Computed values

| Formula | Symmetry | System | Theory | Energy above the convex hull with all sodium removed [meV atom⁻¹] |
|---|---|---|---|---|
| Na₂Mn₂As₂O₇(AsO₄) | C2 | element: Na | r2SCAN+U | 155 |